[r²SCAN+U] MnRhO4 (I41md): saturation magnetisation μ_0M_s = 0.39 T, spin polarization P at the Fermi energy = 100 %
[r2SCAN] Fe6PdPt5 (Immm, No. 71): saturation magnetisation μ_0M_s = 1.49 T, spin polarization P at the Fermi energy = -57 %
[r2SCAN] NiPt (R-3m): saturation magnetisation μ_0M_s = 0.50 T, spin polarization P at the Fermi energy = -41 %; vs lab value: NiPt (disordered, Fm-3m): saturation moment per atom = 0.25 μB (disordered, vibrating sample magnetometer)
[r2SCAN] Sc3Co6P5 (Pmmn, No. 59): saturation magnetisation μ_0M_s = 0.019 T, spin polarization P at the Fermi energy = 20 %